[r²SCAN] tolovkite (IrSbS) (#198): directional harmonic mean hole mass ⟨1/mh*⟩⁻¹ = 0.481 mₑ
[PBEsol] HfPdSb (Pnma), (010) surface, 6.5 Å film: surface energy per unit area = 1.3 J m⁻²
[HSE03] RhPCl₂, As substitutional on P (As_P) in a sheet, site fraction 1/9: theoretical largest eigenvalue gap in the neighborhood of the Fermi level = 2.833 eV, theoretical energy separation between the highest filled and lowest empty states = 2.833 eV
[vdW-DF-cx] ScMoO₂ (#166), (112̄0) facet, film thickness 6.0 Å (remark: doubtful: the gap is so narrow that the bands may be crossed or inverted): theoretical minimum direct energy gap = 0.228 eV
[N12] stannite Cu₂CdSnTe₄, Mn substitutional on Cd (Mn_Cd), site fraction 1/4 (remark: doubtful: the moment doesn't fit the electron count, so bands are partly filled on this k-mesh): theoretical energy separation between the highest filled and lowest empty states = 0.000 eV
[r²SCAN] ordered HgSe₀.₆Te₀.₄ (#44): cell volume per atom = 32 Å³/atom
[r²SCAN] ordered Ge₀.₅Si₅.₅C (#160): lattice parameter along the a axis = 3.652 angstrom, length of lattice vector c = 63.44 angstrom
[PBEsol] Ti₄CoAl₃ (#8), (010) facet, film thickness 4.5 Å: vacuum work function = 3.6 eV